| formula | symmetry | case | method | remark | result |
|---|---|---|---|---|---|
| Ruddlesden-Popper dibarium stannate | No. 139 | substitutional Co impurity at the Sn site, 1/5 substitution | HSE06 | doubtful | theoretical widest DOS gap near the Fermi level E_F 1.854 eV |
| HfTi3As2P2 | P3m1 | - | r²SCAN+rVV10+SOC | - | density of states N(E) averaged over approximately E_F ± 0.2 eV 0.336 states/eV per atom |
| HfVGe | P4/nmm | (100) surface, 3.7 Å film | HSE06 | - | theoretical band gap 0.00 eV |
| rhodium silicide (Rh5Si3) | No. 55 | (010) slab, 10.1 Å thick layer | r2SCAN | - | theoretical band gap 0.00 eV |